Simulation summary

Within r²SCAN, a Ti₂IrO₅(100) slab in C2/m, monoclinic (9.6 Å film) is found to have a mean nearest-neighbour distance of 1.882 Å, a film thickness (nucleus to nucleus) of 8.334 Å and a minimum nearest-neighbour distance of 1.721 Å.

Within HSEsol, MoReS₄ in Pm, monoclinic is found to have an electron effective mass m* of 1.11 m0.

Within PBEsol, ScMnFe₂C in P4/mmm, tetragonal (remark: doubtful) is found to have a net spin moment of 0.72 μB/atom.

Within WC, a TaPt(110) slab in P4/mmm, tetragonal (17.8 Å film) is found to have a DOS within ~0.2 eV of E_F of 0.707 states/eV per atom.

Within HSE06, La₃Pt₄ in R-3, rhombohedral is found to have a DOS within ~0.4 eV of E_F of 0.420 states/eV per atom.

Within TM, Y₅Ge₂O₁₂ in C2/m, monoclinic is found to have a DOS within ~0.4 eV of E_F of 0.650 states/eV per atom.

a RuIn₃(100) slab in Pnma, orthorhombic (10.9 Å film) was studied in HISS, where its DOS within ~0.2 eV of E_F equals 0.370 states/eV per atom.

A 2D form of Pt₂SSe₂Te in P2₁, monoclinic (4 layers) was studied in HSE06, where its electron effective mass m* equals 0.71 m0.

Within HSE06, a (100) film of Pd2Au6Al (about 14 Å thick (on the ordered crystal's own axes), with Ag for the outermost Au) is found to have a computed E_g of 0.00 eV.

Within PBEsol, Nb4InSiC2 in P-6m2 is found to have a DOS within ~0.4 eV of E_F of 0.441 states/eV per atom.

Within r²SCAN, the (010) surface of Sc6Te2Se in C2/m (3.8 Å film) is found to have a DOS within ~0.2 eV of E_F of 1.240 states/eV per atom.

S-site P (4-fold site) in Pd₃S₈ in R-3, rhombohedral (1 in 24) was studied in r²SCAN, where its DOS within ~0.4 eV of E_F equals 0.464 states/eV per atom.